DFT (PBE) run on CdHgTe₂ (Cm) (remark: doubtful: it includes the strain energy of another functional's geometry) finished: total energy with respect to the Cm configuration with 39% unlike-atom pairs = -0.716 meV/atom
PET-OMAD-S (machine-learned potential) run on GaAl₂N₃ (Cm), Cm order with 44% unlike pairs finished: total energy with respect to the Cm configuration with 39% unlike-atom pairs = -0.277 meV/atom
DFT (PBE) run on Ga₂AlP₃ (Cm), Cm order with 44% unlike pairs finished: total energy with respect to the Cm configuration with 39% unlike-atom pairs = 0.190 meV/atom
MACE-MPA-0 (machine-learned potential) run on GaAl2As3 (Cm) finished: total energy with respect to the Cm configuration with 39% unlike-atom pairs = 1.228 meV/atom
PET-OMat-S (machine-learned potential) run on In2SeS (Cm), Cm order with 50% unlike pairs (remark: doubtful: it includes the strain energy of another functional's geometry) finished: total energy with respect to the Cm configuration with 39% unlike-atom pairs = -1.352 meV/atom
PBE+D3 run on Cd₃SeTe₂ (Cm), Cm order with 44% unlike pairs finished: total energy with respect to the Cm configuration with 39% unlike-atom pairs = 3.559 meV/atom
PBEsol+D3 run on MgZn₂O₃ (Cm), Cm order with 44% unlike pairs finished: total energy with respect to the Cm configuration with 39% unlike-atom pairs = -0.860 meV/atom